Calculated properties

When Al5PSb4 [R3m] (+1.5% biaxial strain in the (0001) plane) is calculated with HSE06, the unit-cell parameter a is 4.328 Å, the lattice constant c is 51.93 Å, the calculated density is 3.861 g/cm^3, the mean nearest-neighbour distance is 2.594 Å, the smallest first-neighbour distance of aluminum is 2.375 Å and the longest Al bond length in the first coordination shell is 2.668 Å.